First-principles data

vdW-DF-cx gives Pt2CuB (P-3m1, trigonal) (on the lattice of Pt2AgB) a DOS near EF (about ±0.2 eV) of 0.272 states/eV per atom and an average vF of 6.397 10⁵ m/s.